First-principles data

Q: What does PBEsol give for Co at the Σ13 (510)[001] symmetric tilt grain boundary in fcc Cu (one solute atom per 0.98 nm²) (remark: the same calculation in r2SCAN missed its lab check)?
A: The E_seg at the most favorable segregation site, relative to a substitutional site in bulk Cu (negative if bound) is 0.21 eV.